First-principles data

Formula	Space group	System	Method	Mean atomic volume [Å³/atom]
BaZrN2	P4/nmm	-	PET-OMat-S (machine-learned potential)	19
AlGaN2	P4/mmm	-	r2SCAN meta-GGA	9
K2PdS2	Cmc21	-	r2SCAN+rVV10	24
Al$_{3}$Ga$_{4}$PAs$_{6}$	R3m, no. 160	ε_[0001] = +1.5%, uniaxial	DFT (PBEsol)	23